Calculated properties

Task: estimate the r2SCAN result for an As dangling bond (backed by two Ga and one In) with added Cl near the interface of Al2O3 on In0.5Ga0.5As(110) (1.0 Å into the In0.5Ga0.5As from interface 2, the lower (110) face of In0.5Ga0.5As against Al2O3) (remark: one site in one model; shallow levels aren't counted; a lower structure may be missing; the passivant also bonds to other atoms; a nearby site is lower; a lower state of another sort isn't counted).
Answer: defect charge q stable over the whole In0.5Ga0.5As bandgap 0.00 e